First-principles data

Formula	System	Functional	Remark	Result
a-HfO₂ slab with 6.7 surface OH per nm²	inhibitor layer of butanethiol (bound by BuSH + OH* → C4H9S* + H2O), simulation cell cross-section 1.19 nm²	ωB97M-V//r2SCAN+rVV10	r2SCAN+rVV10 missed its lab check on layers' densities and losses; one patch of a glass that a learned potential made	saturation coverage, until sites run out or further molecules gain over 0.6 eV less than the first 3.3 molecules per nm²
Mo (110), bare	inhibitor layer of HCOOH (bound by HCOOH → CHO2* + ½ H2), simulation cell cross-section 1.54 nm²	r2SCAN+rVV10	this method missed its lab check on layers' densities and losses; the full layer is bonded otherwise than a lone molecule	saturation coverage, until sites run out or further molecules gain over 1.7 eV less than the first 7.2 molecules per nm²
a-Al₂O₃ slab with 7.2 surface OH per nm²	inhibitor layer of butylsilane (bound by SiH3(nBu) + H* → SiC4H11* + H2), simulation cell cross-section 1.11 nm²	ωB97M-V//r2SCAN+rVV10	r2SCAN+rVV10 missed its lab check on layers' densities and losses; one patch of a glass that a learned potential made; sensitive to the site; the slab has a lower form	saturation coverage, until sites run out or further molecules gain over 0.5 eV less than the first 3.6 molecules per nm²
Co (0001), bare	inhibitor layer of bis(dimethylamino)dimethylsilane (bound by SiMe2(NMe2)2 → SiC6H17N2* + ½ H2), simulation cell cross-section 1.47 nm²	RPBE//r2SCAN+rVV10	r2SCAN+rVV10 missed its lab check on layers' densities and losses; another form might fill its gaps	saturation coverage, until sites run out or further molecules gain over 0.5 eV less than the first 0.7 molecules per nm²
amorphous SiO2 with 4.1 OH per nm²	inhibitor layer of chlorotrimethylsilane (bound by SiMe3Cl + H* → SiC3H9* + HCl), 1.45 nm² cell	HSE06-D3(BJ)//r2SCAN+rVV10	r2SCAN+rVV10 missed its lab check on layers' densities and losses; one patch of a glass that a learned potential made; the slab has a lower form; this layer may not form	saturation coverage, until sites run out or further molecules gain over 0.5 eV less than the first 2.8 molecules per nm²
W (110), bare	inhibitor layer of (3-aminopropyl)triethoxysilane (bound by APTES → SiC7H18NO2* + C2H5O*), simulation cell cross-section 1.48 nm²	rev-vdW-DF2//r2SCAN+rVV10	r2SCAN+rVV10 missed its lab check on layers' densities and losses	saturation coverage, until sites run out or further molecules gain over 2.2 eV less than the first 1.3 molecules per nm²
clean (001) surface of C54-TiSi₂	inhibitor layer of ethanol (bound by EtOH → C2H5O* + H*), simulation cell cross-section 1.57 nm²	rev-vdW-DF2//r2SCAN+rVV10	r2SCAN+rVV10 missed its lab check on layers' densities and losses; the slab has a lower form	saturation coverage, until sites run out or further molecules gain over 1.2 eV less than the first 5.1 molecules per nm²
bare TiN(100)	inhibitor layer of pyridine (bound by pyridine → C5H4N* + ½ H2), 1.78 nm² cell	optB88-vdW//r2SCAN+rVV10	r2SCAN+rVV10 missed its lab check on layers' densities and losses; its electronic state is in doubt	saturation coverage, until sites run out or further molecules gain over 0.5 eV less than the first 5.0 molecules per nm²